Calculated properties

a free-standing (110) film of 6 cation layers cut from tetragonal (P42/nmc) HfO2, indexed on a 3.6 × 3.6 × 5.2 Å cell, with 1 × (O replaced by 2 Cl) on each face per 26 Å² cell by r²SCAN+rVV10 (remark: not checked against measurements; the film left that phase as it relaxed, and what it became depends on the search) => mean cation–anion bond length in cation layer 1 (numbered from the surface, average of the two faces) 2.157 Å, mean cation–anion bond length in cation layer 2 (numbered from the surface, average of the two faces) 2.115 Å, mean cation–anion bond length in cation layer 3 (numbered from the surface, average of the two faces) 2.118 Å